Simulation summary

* CaPbGeBr6 (P-31c): r2SCAN+rVV10 average Bader volume per Ca atom 13.7 Å³, average Bader volume per Pb atom 25.6 Å³, average Bader volume per Ge atom 17.4 Å³, average Bader volume per Br atom 38.9 Å³
* tetragonal IrNiFe$_2$ (I4/mmm): r²SCAN average Bader volume per Fe atom 10.0 Å³, average Bader volume per Ni atom 11.2 Å³, average Bader volume per Ir atom 18.1 Å³
* hexagonal GaNi$_3$LaB (P6/mmm): r²SCAN average Bader volume per La atom 19.8 Å³, average Bader volume per Ni atom 13.0 Å³, average Bader volume per Ga atom 14.9 Å³, average Bader volume per B atom 8.2 Å³
* tetragonal AgPd$_6$Ta (P4/mmm): r²SCAN average Bader volume per Ta atom 12.6 Å³, average Bader volume per Pd atom 15.8 Å³, average Bader volume per Ag atom 15.5 Å³
* LiP7 (I41/acd): r²SCAN average Bader volume per Li atom 4.2 Å³, average Bader volume per P atom 23.5 Å³
* BaCaPd2P2 (P-3m1): r²SCAN average Bader volume per Ba atom 25.9 Å³, average Bader volume per Ca atom 13.5 Å³, average Bader volume per Pd atom 22.6 Å³, average Bader volume per P atom 23.9 Å³
* monoclinic PdIr$_3$Hf$_4$ (Pm): r²SCAN average Bader volume per Hf atom 13.2 Å³, average Bader volume per Ir atom 23.7 Å³, average Bader volume per Pd atom 20.7 Å³
* rhombohedral Sc$_8$CTe$_3$S$_3$ (R$\bar{3}$m): r²SCAN average Bader volume per Sc atom 12.7 Å³, average Bader volume per C atom 19.4 Å³, average Bader volume per Te atom 39.6 Å³, average Bader volume per S atom 28.7 Å³
* orthorhombic barium erbium cobalt oxide BaEr$_{2}$CoO$_{5}$ (#71): r2SCAN+U average Bader volume per Ba atom 22.8 Å³, average Bader volume per Er atom 12.6 Å³, average Bader volume per Co atom 8.7 Å³, average Bader volume per O atom 13.0 Å³
* LaCu3 (Pmmn): r²SCAN average Bader volume per La atom 23.6 Å³, average Bader volume per Cu atom 16.7 Å³
* hexagonal Pd$_3$LaGe$_2$ (P6$_3$/mmc): r²SCAN average Bader volume per La atom 22.2 Å³, average Bader volume per Pd atom 18.2 Å³, average Bader volume per Ge atom 17.9 Å³
* orthorhombic PdNb$_5$Ti$_6$ (Immm): r²SCAN average Bader volume per Ti atom 12.0 Å³, average Bader volume per Nb atom 21.7 Å³, average Bader volume per Pd atom 23.5 Å³
* Sr3PdPt6B2 (R-3m): r²SCAN average Bader volume per Sr atom 16.9 Å³, average Bader volume per Pd atom 20.9 Å³, average Bader volume per Pt atom 20.8 Å³, average Bader volume per B atom 6.5 Å³
* monoclinic EuKP$_4$O$_{12}$ (P2$_1$/c): r²SCAN average Bader volume per K atom 21.3 Å³, average Bader volume per Eu atom 14.6 Å³, average Bader volume per P atom 2.9 Å³, average Bader volume per O atom 16.0 Å³
* La12RuIr6 (R-3): r²SCAN average Bader volume per La atom 26.6 Å³, average Bader volume per Ru atom 32.9 Å³, average Bader volume per Ir atom 37.6 Å³
* Nb5B6 (Cmmm): r²SCAN average Bader volume per Nb atom 12.6 Å³, average Bader volume per B atom 9.3 Å³